Calculated properties

ωB97X-D3(BJ) predicts that an intermediate in the gas-phase oxidative addition of N2H4 to RuCl2(CO)2 to give Ru(NH2)2Cl2(CO)2 (singlet, with both the old and the new bonds) has a length of the nitrogen–nitrogen bond that breaks during the reaction of 1.44 Å, a Mayer bond order of the nitrogen–nitrogen bond that breaks during the reaction of 1.08, a ruthenium–nitrogen distance for the bond that the reaction forms of 2.11 Å and a bond order (Mayer) of the Ru–N bond formed on going from reactants to products of 0.36.